Computed values

Task: estimate the harmonic transition-state theory on RPBE//rev-vdW-DF2 result for the reaction SiH2Cl2* → SiHCl2* + H* on Ni/Si-terminated NiSi(111) precovered with 1.9 (Cp) per nm² (1.54 nm² cell) (remark: getting through the layer probably has a higher barrier; no saddle, as the path falls straight to the products).
Answer: log10(k_rev/s⁻¹) at 300 °C, per site at unit coverages 0.5 and log10 of the reactive uptake coefficient at 300 °C, excluding site blocking by the layer -6.7

Q: What does harmonic transition-state theory on rev-vdW-DF2 give for dissociation of adsorbed Ir(cyclo[CCHCHCHCH])(CH2CHCHCH2) into Ir(CH2CHCHCH2)* and cyclo[CCHCHCHCH]* on Ir(100) (remark: this method missed its lab check on barriers)?
A: The log10(k_rev/s⁻¹) at 300 °C, per site at unit coverages is 10.1.

Task: estimate the harmonic transition-state theory on r²SCAN+rVV10//rev-vdW-DF2 result for the elementary step RhCl(CO)2* + Al* → Rh(CO)2* + AlCl* on Rh(111) (remark: the same calculation in rev-vdW-DF2 missed its lab check on barriers; a ligand is bound by another atom than usual; the saddle is only one stage's, and another may be higher; DFT didn't follow the whole path; the slab's lower magnetic state isn't used).
Answer: log10(k_rev/s⁻¹) at 300 °C, per site at unit coverages 2.7

Task: estimate the harmonic transition-state theory on r²SCAN+rVV10//rev-vdW-DF2 result for the Al(CH3)2* + CuI* → Al(CH3)2I* + Cu* step on the (101) facet of θ-phase CuAl2 with Al/Cu termination (remark: the same calculation in rev-vdW-DF2 missed its lab check on barriers; an adsorbate has partly split).
Answer: log10(k_rev/s⁻¹) at 300 °C, per site at unit coverages 8.8